## charge-neutral VV defect with three carbon atoms in side positions in 3C-SiC strained by (+0.8, +0.8, 0)%
PBE results
E_ZPL: 1.106 eV
electron–phonon coupling strength (Huang–Rhys factor S): 0.861
Stark dipole moment along z: -5.17 D